First-principles data

cubic gallium phosphide, Mn interstitial defect (Mn_i), with the pure elements as reservoirs by HSE06 (remark: a lower state may be missing; a hybrid suits this metal reservoir poorly; not checked against measurements) → formation energy (EF = Eg/2) 1.66 eV, defect charge state q (EF at midgap) 2 e, defect formation energy of the +2 charge state for EF at the valence band edge -0.60 eV, defect formation energy of the +1 charge state for EF at the valence band edge 0.66 eV, defect formation energy of the 0 charge state for EF at the valence band edge 2.58 eV